DFT results

- cesium hexafluoroiodate(V) (R-3): hybrid DFT (HSE06) calculated widest gap near the Fermi level 5.395 eV, calculated gap between filled and empty levels 5.395 eV
- W3Mo (C2/m), Pb substituting for Mo, 1 in 8: DFT (PBEsol) (remark: doubtful) substitution energy 2.74 eV